| formula | symmetry | functional | frequency of the lowest Γ-point optical mode (negative values denote imaginary frequencies) [cm-1] |
|---|---|---|---|
| TiV5 | C2/m | GGA-PBEsol | 134.3 |